## CuAl in C2/m, rearranged defect that started as H on the Al site, started at Al 4i, first neighbor Cu at 2.50 Å, monoclinic angle 125°
RPBE results
remark: not checked against measurements; a host atom left its site as it relaxed
formation energy above that of the most favorable H site, at the Cu-rich extreme where the formation energy of a native defect falls to zero: 0.65 eV
formation energy above that of the most favorable H site, at the Al-rich extreme where the formation energy of a native defect falls to zero: 1.25 eV
E_f − E_f,min for H sites at mid-range chemical potentials: 0.86 eV

## niobium trialuminide in I4/mmm, H_i–V_Nb complex, D0_22 structure
r²SCAN results
remark: not checked against measurements
formation energy above that of the most favorable H site, at the Al-rich extreme where the formation energy of a native defect falls to zero: 0.00 eV
formation energy above that of the most favorable H site, at the Nb-rich extreme where the formation energy of a native defect falls to zero: 2.98 eV
E_f − E_f,min for H sites at mid-range chemical potentials: 1.34 eV

## zirconium trialuminide in I4/mmm, off-center H on the Al site, Al 4d site, D0_23 structure
GGA-PBEsol results
remark: not checked against measurements
formation energy above that of the most favorable H site, at the Al-rich extreme where the formation energy of a native defect falls to zero: 2.16 eV
formation energy above that of the most favorable H site, at the Zr-rich extreme where the formation energy of a native defect falls to zero: 1.29 eV
E_f − E_f,min for H sites at mid-range chemical potentials: 1.72 eV